Calculated properties

Calculations on Al3Zr2Ge in Pmm2 with PBEsol yield a mean atomic volume of 17.7 Å3/atom.
Calculations on MgCsN3O6 in R3 with MACE-MPA-0 (machine-learned potential) yield a mean atomic volume of 15.3 Å3/atom.